Formula & Space group & System & Functional & Remark & Result \\
\hline
Be/Ti co-substituted wurtzite AlN with cation-site fractions of 12.5% Be and 12.5% Ti & - & zero external stress, random alloy modelled by one Al₃₆Be₆Ti₆N₄₈ SQS, no domain walls & r²SCAN+rVV10 & not checked against measurements & elastic constant C11 369 GPa; elastic constant C12 144 GPa; elastic constant C13 124 GPa; elastic constant C33 287 GPa; elastic constant C44 114 GPa \\
Ga-Zn-O in the amorphous phase (Ga:Zn at. ratio 5:1) & - & O atom (bonded to 3 Ga at 1.81 to 2.01 Å), quenched sample no. 1, free of defects & r²SCAN & such values missed their lab check; a learned potential made the glass & quadrupole coupling C_Q of ¹⁷O 5.76 MHz; field-gradient asymmetry η 0.75 \\
ordered Sc₀.₁₂₅Al₀.₈₇₅N & Cm & arsenic incorporated on the nitrogen sublattice, ordered compound, not a random alloy, Wyckoff site 2a, 4 × Al at d_avg = 1.94 Å & HSE06 & the host's gap may be too narrow & transition level above valence band (+2/+1) 0.61 eV; transition level below conduction band (+2/+1) 4.76 eV; transition level above valence band (+1/0) 1.35 eV; transition level below conduction band (+1/0) 4.03 eV \\
bare ruthenium(0001) & - & HfI4 adsorbed on a full inhibitor layer of pyridine (bound by pyridine → pyridine*; 2.5 per nm²), less one molecule per cell,, in-plane cell area 1.57 nm² & rev-vdW-DF2//r²SCAN+rVV10 & not checked against measurements; the inhibitors move aside, over an unknown barrier & molecular adsorption energy (negative if bound) -3.51 eV \\
third intermediate in the aqueous cleavage of the Ge-O bond of Ge(OH)3-OGe(OH)3 (a cluster model of GeO2) by H2SO4 & - & 3 further explicit waters, etchant at 1 mol/L, its parts already together, associative path; at this point: adduct & ωB97M-V/SMD//B3LYP-D4 & - & Ge-O Wiberg bond order (bond to the leaving group) 0.39; intrinsic atomic orbital charge on the central Ge 1.73 e; intrinsic atomic orbital charge on the leaving O -0.80 e \\
zinc-blende GaAs & F-43m & Pt on Ga's site & HSE06 & spin-orbit coupling matters here, and is left out; less sure for a partly filled d or f shell & transition level above valence band (+1/0) 0.29 eV; transition level below conduction band (+1/0) 1.06 eV; transition level above valence band (0/-1) 0.70 eV; transition level below conduction band (0/-1) 0.65 eV \\
a free-standing (001) film of 6 cation layers cut from polar orthorhombic (Pca21) ZrO2 & - & polar axis c, 1×2 cell, with 2 × (OH⁻ added on the positive face and H⁺ added on the negative face), doped with 2 N for O and 1 O vacancy per 53 Å² cell, dopants in the outermost cation layer at the polarization's negative face & r²SCAN+rVV10 & not checked against measurements; sensitive to the arrangement of H; the k-mesh can miss a band edge & ionisation energy (polarization's positive face) 6.38 eV; ionisation energy (polarization's negative face) 6.54 eV; electron affinity (polarization's positive face) 2.66 eV; electron affinity (polarization's negative face) 2.83 eV; calculated band gap (counting any surface states) 3.72 eV \\
Ge-Si bond breaking by HF(aq) in SiGe modeled as a GeHF₂-SiH₃ cluster & - & explicit solvation by 3 further H2O, 1 mol dm⁻³ etchant, associative mechanism as an alternative to the lowest route found & PBE0-D3(BJ)/SMD//B3LYP-D4 & this method missed its lab check; ωB97M-V's barriers for Ge and SiGe are far above those from measured etch rates & Gibbs energy barrier at 25 °C (largest rise from the reactants or any minimum reached first) 182.9 kJ/mol \\
amorphous InGaZnO₄ with a surface OH density of 6.9 nm⁻² & - & reaction O-H* + SiCl4 → O-SiCl3* + HCl (first ligand exchange), A_cell = 1.16 nm² & HSE06-D3(BJ)//r²SCAN+rVV10 & one patch of a glass that a learned potential made & lowest unoccupied level of the slab (after the step, with any gaseous product gone, relative to vacuum) -3.94 eV \\
the aqueous cleavage of the Si-N bond of Si(OH)3-NH2 (a cluster model of silicon nitride) by HF with HCl & - & 3 further explicit waters, etchant at 1 mol/L, its parts already together, associative path & ωB97M-V/SMD//B3LYP-D4 & this method missed its lab check; the change with temperature is unreliable; ωB97M-V's Si-N barriers are far below those from measured etch rates & Gibbs energy barrier at 80 °C (largest rise from the reactants or any minimum reached first, even off the path) 18.3 kJ/mol; log10 of the Eyring rate per bond in s⁻¹ (80 °C, 1 mol/L of preassociated etchant) 10.2 \\
wurtzite ZnO with 25% Cd on the cation sublattice & - & unstressed, one Zn₃₆Cd₁₂O₄₈ SQS, +P to −P along the lowest unconstrained path located, 48 f.u. switched & HSE06 on r²SCAN+rVV10 geometries & not checked against measurements & switching barrier 49.4 meV per formula unit \\
CoSi₂ & Fm3̄m & fluorite structure, [111] tension superimposed on a constant hydrostatic tension of 2 GPa, other stress components relaxed, stress and strain relative to the hydrostatic state & r²SCAN & - & true tensile stress (at 1% tensile strain) 2.43 GPa; true tensile stress (at 2.5% tensile strain) 5.78 GPa; true tensile stress (at 5% tensile strain) 10.4 GPa; true tensile stress (at 7.5% tensile strain) 12.6 GPa; true tensile stress (at 8.8% tensile strain) 12.7 GPa \\
interstitial H near the interface of monoclinic HfO2(001) on amorphous SiO2 & - & 0.9 Å into the amorphous SiO2 from interface 1, bonded to 1 O at charge +1, bonded to 1 Si at charge -1 & HISS & one site in one model; a metastable level in HSE06; the H stays a proton, with its electrons on the stack's own atoms; the same calculation in HSE06 missed its lab check & transition level above valence band of monoclinic HfO2 (0/-1) 3.35 eV \\
AlN(101̄0) surface with each top-layer Al capped by one NH₂ and each top-layer N by one H & - & band of the scissor of NH2 bonded to Al (4 modes per cell) at the reacting site after the step N-H* + HfCl4 → N-HfCl3* + HCl, 0.9 nm² per periodic cell & PBEsol & not checked against measurements; the product may have lower forms & infrared intensity (per cell, field normal to the surface) 31 km/mol \\
the aqueous conversion of [In(C4H5NO4)(H2O)4]⁺ (capped trigonal prismatic, singlet, ligand bound by 1 amine N and 2 carboxyl O) to [In(C4H5NO4)(H2O)3]⁺ (octahedral, singlet, ligand bound by 1 amine N and 2 carboxyl O) & - & balanced by liquid water; ligand, in any protonation state: iminodiacetate & r²SCAN-D4/SMD//B3LYP-D4 with no outer waters & not checked against measurements & standard Gibbs energy change at 25 °C -0.1 kJ/mol \\
α-quartz SiO2 & P3221 & C on O's site next to C on O's site, charge -1, C1 symmetry & r²SCAN & - & bond length C-C (at the defect) 1.500 Å; net spin moment 1 μB \\
(0001) surface of β-Si₃N₄ bearing 6.0 NH₂ and 6.0 NH per square nanometer & - & band of the symmetric N-H stretch of hydrogen-bonded NH2 bonded to Si (one mode per cell) at the reacting site after the step Mo(CO)6 → Mo(CO)5* + CO, 1.5 nm² per periodic cell & PBEsol & the product may have lower forms & mean length of the stretching bonds 1.024 Å \\
clean (110) surface of NiAl & - & O atom (bonded to C and Al, and to Al of the surface) of intact adsorbed AlMe2(OiPr), adsorbed at a surface density of 1.08 × 10¹⁴ per cm² & r²SCAN ΔSCF on r²SCAN+rVV10 geometries & not checked against measurements & core-level O 1s binding-energy shift (relative to O bonded to C and Al in gaseous AlMe2(OiPr), after adding the adsorbate-free surface's work function) -0.45 eV; initial-state part of the O 1s shift (relative to O bonded to C and Al in gaseous AlMe2(OiPr), after adding the adsorbate-free surface's work function) 1.86 eV; final-state (screening) part of the O 1s shift (relative to O bonded to C and Al in gaseous AlMe2(OiPr), after adding the adsorbate-free surface's work function) -2.31 eV \\
monoclinic Ga₂O₃ & - & interstitial tantalum atom & r²SCAN & - & distance from the Ta atom to its nearest neighbour, O (charge +5) 1.97 Å; distance from the Ta atom to its nearest neighbour, O (charge +3) 1.91 Å \\
Ti-doped polar orthorhombic HfO₂ (Pca2₁) with Ti on 25% of cation sites & - & zero pressure, one Hf₂₄Ti₈O₆₄ SQS & PBEsol & not checked against measurements & lattice constant a 5.188 Å; lattice constant b 4.938 Å; lattice constant c 4.983 Å \\
gas-phase reaction RuCp2 + Si(CH3)(OSiH3)3 → Ru(CH3)Cp + Si(OSiH3)3(cyclo[CHCHCHCHCH]) & - & second reactant: a molecular model of a methyl; surface modeled: a low-k organosilicate & ωB97X-D3(BJ) & another of the model's groups binds in the highest saddle, which may lie too low & activation entropy at 298 K and 1 bar (from separated reactants, singlet path) -212.2 J/(mol K); zero-point contribution to the activation enthalpy (from separated reactants, singlet path) 3.6 kJ/mol \\
LuAlSi & Cmcm & r2SCAN structure, axes a < c < b & PBEsol + Boltzmann transport with a constant mean free path & not checked against measurements & transverse orbital magnetoresistance Δρ/ρ (averaged over three axes, with field times mean free path at 100 T nm) 1.2 %; transverse orbital magnetoresistance Δρ/ρ (averaged over three axes, with field times mean free path at 1000 T nm) 39 %; longitudinal orbital magnetoresistance Δρ/ρ (averaged over three axes, with field times mean free path at 100 T nm) 0.46 %; longitudinal orbital magnetoresistance Δρ/ρ (averaged over three axes, with field times mean free path at 1000 T nm) 16 % \\
Zr₂Al₂O₇ with an amorphous structure & - & reaction Zr-O + H2O → Zr-OH + H-O of one molecule with one Zr-O bond, transition state at one 2.18 Å bond chosen for its low TS energy, attacked Zr coordinated by 6 O, leaving O by 3 Zr at 104° and 133° to that bond & r²SCAN+rVV10 & a learned potential made the glass; other bonds change too; the attacked bond doesn't fully break; a higher saddle may lie on the way & Bader charge of the attacked Zr 2.66 e; Bader charge of the leaving O -1.35 e; Bader charge of the molecule's O -1.42 e; Bader charge of the transferred H 0.63 e \\
gas-phase reaction ZnMe(vinyl) → ZnHMe + C2H2 & - & - & r²SCAN-D4//PBE0-D3(BJ) & not checked against measurements & activation enthalpy at 298 K (one step) 220.6 kJ/mol \\